## CdZn2O3 (Cmc21), neutral Cd vacancy, 24-atom cell
DFT (r2SCAN) results
net spin magnetization integrated over the cell: 1.921 μ_B
highest spin magnetic moment among all atomic sites: 0.483 μ_B

## In2GaSe3, 2D sheet
hybrid DFT (HSE06) results
valence band maximum below the vacuum level: 6.13 eV

## monoclinic NaBiO2 (#15)
DFT (r2SCAN) results
remark: doubtful: it includes the strain energy of another functional's geometry
formation energy from the elements: -1.52 eV/atom

## orthorhombic BaSi2 (#62), P_Si (site 3 of 3), 1 in 16
DFT (PBEsol) results
a: 8.828 angstrom
unit-cell edge length b: 6.633 angstrom
c lattice constant: 11.40 angstrom
average nearest-neighbor distance at the 3-coordinate dopant site: 2.338 angstrom
relative change in mean atomic volume: -0.787 %

## orthorhombic MoB4 (#71)
PW91 results
N(E) within ~0.2 eV of EF: 0.084 states/eV per atom

## orthorhombic Si2N2O(010) slab (#36), 11.0 Å film
DFT (PBEsol) results
valence band maximum below the vacuum level: 6.62 eV

## monoclinic ordered Ge0.25Si0.75O2 (#10)
PBE0@PBE results
calculated maximum gap around the Fermi energy: 6.268 eV
calculated E_LUMO − E_HOMO: 6.268 eV

## hexagonal AgCuAl2O4(11-20) slab (#187), 7.3 Å film
PBE+D4 results
EA: 3.62 eV

## orthorhombic ordered Sn0.25Ge0.25Si0.5O2 (#44), neutral H_i, 36-atom cell, from the pure elements
DFT (PBE) results
remark: doubtful: it includes the strain energy of another functional's geometry
defect formation energy: 1.99 eV

## rhombohedral WSSe (#160)
SevenNet-l3i5+D3(BJ) (machine-learned potential) results
average volume per atom: 18.2 Å³/atom

## ZrN (I4/mmm), Hf substituting for Zr, under +3% of biaxial strain in the (001) plane, 1 in 16
DFT (PBE) results
a: 3.348 angstrom
c lattice constant: 4.537 angstrom
average nearest-neighbor distance at the 6-coordinate dopant site: 2.291 angstrom
relative change in mean atomic volume: -0.093 %

## tetragonal ZrO2(100) slab (#137), 5.4 Å film
DFT (PBEsol) results
valence band maximum below the vacuum level: 4.76 eV

## trigonal SnGeSi(11-20) slab (#156), 6.2 Å film, hydrogen-capped
DFT (PBEsol) results
EA: 3.37 eV

## monoclinic ScAlO3 (#8)
DFT (PBE) results
remark: doubtful: it includes the strain energy of another functional's geometry
formation energy from the elements: -3.15 eV/atom

## rorisite (CaFCl) (#129)
DFT-LDA results
calculated maximum gap around the Fermi energy: 5.652 eV
calculated E_LUMO − E_HOMO: 5.652 eV

## tetragonal Pt5AlP (#123), neutral Al_P, 28-atom cell
DFT (PBEsol) results
N(E) within ~0.4 eV of EF: 0.267 states/eV per atom

## rhombohedral CdSnSb2(11-20) slab (#160), 9.3 Å film
DFT (r2SCAN) results
remark: doubtful: it includes the strain energy of another functional's geometry
surface energy γ: 0.38 J m-2

## CdZnSe2 (R3m), neutral Cd interstitial, 28-atom cell, from the pure elements
DFT (PBE) results
defect formation energy: 2.00 eV

## Sc2O3, (0001)-oriented film, about 7 Å thick
DFT (PBEsol) results
calculated energy gap: 4.77 eV

## CsKH2F4 (I422)
PBE+D3 results
remark: doubtful
mh* (harmonic average over directions): 4.181 m0

## rhombohedral NaNbO3(11-20) slab (#161), 8.1 Å film
DFT (PBEsol) results
remark: doubtful: it includes the strain energy of another functional's geometry
surface energy γ: 1.16 J m-2

## cubic LiBeIrCu (#216), Zn_Cu, 1 in 8
DFT (r2SCAN) results
ΔE_sub: -0.32 eV

## CoAl2 (P2/m), (001) surface, 19.0 Å film
DFT-LDA results
remark: doubtful: it includes the strain energy of another functional's geometry
surface energy γ: 2.01 J m-2

## orthorhombic WHf3Se8 (#25), P_Se (site 2 of 4), 1 in 16
r2SCAN+D3(BJ) results
N(E) within ~0.4 eV of EF: 0.363 states/eV per atom